{"compound": "reaction Ir(Me-amd)(CO)2* → Ir(Me-amd)(CO)* + CO* on Ir(111) precovered with 5.6 CO per nm²", "system": "1.61 nm² cell, Me-amd: N,N'-dimethylacetamidinate", "method": "harmonic transition-state theory on optB88-vdW//rev-vdW-DF2", "remark": "the same calculation in rev-vdW-DF2 missed its lab check on clean surfaces' barriers; the barrier may be too high, as the path starts above the reactants' lowest state; may be too fast, as any rise to the separated fragments isn't counted", "base-10 logarithm of the forward reaction rate constant in s⁻¹ at 200 °C": 10.6, "base-10 logarithm of the forward reaction rate constant in s⁻¹ at 300 °C": 11.1, "base-10 logarithm of the forward reaction rate constant in s⁻¹ at 400 °C": 11.4, "base-10 logarithm of the reaction probability per incident gas molecule at 300 °C, if not blocked by the layer": 0.0}
{"compound": "gaseous [Al(NMe2)3]2", "system": "name: tris(dimethylamido)aluminium dimer", "method": "G0W0@ωB97X-D3(BJ)//ωB97X-D3(BJ)", "EB of occupied level 1 (numbered from the HOMO, degenerate levels grouped) [eV]": 7.7}
{"compound": "periodic bulk crystal of ZnF2", "space_group": "P42/mnm", "system": "etch reaction ZnF2(s) + H2O(g) → ZnF(OH)(g) + HF(g)", "method": "RPBE//r²SCAN+rVV10", "remark": "only r2SCAN+rVV10 has a lab check's verdict", "overall ΔE per removed atom [eV]": 1.56}
{"compound": "wurtzite ZnO", "space_group": "P63mc", "system": "In on Zn's site next to interstitial H, net spin 1 μB at charge +1 and 0 μB at charge 0, in a metastable form at charge 0", "method": "HISS", "remark": "one charge is never the lowest (negative U); the pair isn't bound at some charges; such values missed their lab check", "E_abs for electron photoemission to the conduction band from q = 0 (vertical) [eV]": 1.31, "vertical emission energy for radiative hole capture at charge state 0 [eV]": 2.15}